According to rev-vdW-DF2, the band of the Ge-S stretch of SH bonded to Ge (4 modes per cell) on Ge(100)-(2×1), with one SH and one H on each dimer, and every SH on the same side of the row (1.3 nm² cell) has an average interatomic distance in the bonds that stretch of 2.268 Å. At the rev-vdW-DF2 level, the band of the antisymmetric Si-C stretch of CH3 bonded to Si (mixed with the rock of CH3 bonded to Si; skeletal bend at Si bonded to two C, N and O; the higher in wavenumber of 2 such; one mode per cell) at the reacting site after the step SiMe2(NMe2)2 → SiMe2(NMe2)* + NMe2* on bare α-Al2O3(0001) (1.4 nm² cell) (remark: other bonds also changed, which the equation doesn't show; the product may have lower forms) shows an average interatomic distance in the bonds that stretch of 1.851 Å. According to GGA-PBEsol, the band of the Si-O stretch of OH bonded to Si (mixed with the motion of the slab's own bonds; bend of OH bonded to Si; the 2nd highest in wavenumber of 3 such; 2 modes per cell) at the reacting site after the step O-H* + Si(nPr)(OMe)3 → O-Si(OMe)3* + C3H8 on (101)-oriented alpha-cristobalite SiO$_{2}$ with 4.9 Q3 Si-OH surface sites per nm² (1.6 nm² surface cell) (remark: the product may have lower forms) has an average interatomic distance in the bonds that stretch of 1.630 Å. According to GGA-PBEsol, the band of the C-O stretch of O bonded to C and two Mo (the 2nd highest in wavenumber of 3 such; one mode per cell) at the reacting site after the step Ru(dmbd)(CO)3 → Ru(dmbd)(CO)2* + CO* (dmbd = 2,3-dimethylbutadiene) on bare (110)-oriented Mo (1.1 nm² surface cell) (remark: the product may have lower forms) has an average interatomic distance in the bonds that stretch of 1.340 Å. At the rev-vdW-DF2 level, the band of the Ga-O stretch of O bonded to Ga, In and Zn (mixed with the Zn-O stretch of O bonded to two Ga and two Zn; one mode per cell) at the reacting site before the step O-H* + O-ZnEt* → (O)2Zn* + C2H6 (earlier: ZnEt2 binds at O-H and loses Et as C2H6) on amorphous InGaZnO$_{4}$ surface carrying 6.9 × 10¹⁴ OH/cm² (1.2 nm² surface cell) (remark: one small patch, and a learned potential made the glass) shows an average interatomic distance in the bonds that stretch of 1.914 Å. At the GGA-PBEsol level, the band of the O-H stretch of OH bonded to two Hf (one mode per cell) at the reacting site after the step O-H* + RuCp2 → O-Ru(C5H5)* + CpH on hydroxylated (-111) surface of monoclinic HfO$_{2}$ with 2.3 terminal OH/nm² and 2.3 bridging OH/nm² (1.3 nm² surface cell) (remark: the product may have lower forms) shows an average interatomic distance in the bonds that stretch of 0.975 Å. According to GGA-PBEsol, the band of the Si-Si stretch of SiH2 bonded to two Si (mixed with the Si-Si stretch of SiH3 bonded to Si; one mode per cell) at the reacting site after the step Si2H6(g) → Si2H5* + H* (at an adatom and the nearest rest atom (bare Si and bare Si)) on clean Si(111) surface in its 2×2 reconstruction with adatoms (1.5 nm² surface cell) (remark: the product may have lower forms) has an average interatomic distance in the bonds that stretch of 2.346 Å. At the GGA-PBEsol level, the band of the antisymmetric Si-C stretch of CH3 bonded to Si (mixed with the rock of CH3 bonded to Si; the lower in wavenumber of 2 such; one mode per cell) at the reacting site after the step N-H* + SiMe2(NMe2)2 → N-SiMe2(NMe2)* + HNMe2 on (0001)-oriented β-Si$_{3}$N$_{4}$ with 6.0 NH$_{2}$ and 6.0 NH surface species per nm² (1.5 nm² surface cell) (remark: the product may have lower forms) shows an average interatomic distance in the bonds that stretch of 1.877 Å.